DFT results

Compound & System & Functional & Remark & Result \\
\hline
bare Ru(0001) & surface Ru atom (bonded to 9 Ru, and to Mo of the adsorbate; 0.1 Å below the adsorbate-free surface's top heavy atom) beside the adsorbed product of the step MoOCl4 → MoOCl3* + Cl*, coverage 0.99 per nm² & RPBE ΔSCF on r²SCAN+rVV10 geometries & its lab check passed, but had no case like this; the product may have lower forms & E_B(Ru 3d5/2) (E_F = 0, calibrated to one experimental line) 279.65 eV; E_B(Ru 3d5/2) − E_B(substrate Ru 3d5/2) -0.34 eV \\
RuAl(110) (clean surface) & surface Ru atom (bonded to H, 6 Al and 4 Ru, and to C of the adsorbate; 0.1 Å above the adsorbate-free surface's top heavy atom; one of 2 alike) beside intact adsorbed MgCp2, coverage 1.00 per nm² & RPBE ΔSCF on r²SCAN+rVV10 geometries & its lab check passed, but had no case like this; partly dissociated, with a bond stretched by over 18%; its calibration, in a metal, may not carry over; at best metastable, as a reacted form is lower & E_B(Ru 3d5/2) (E_F = 0, calibrated to one experimental line) 278.73 eV \\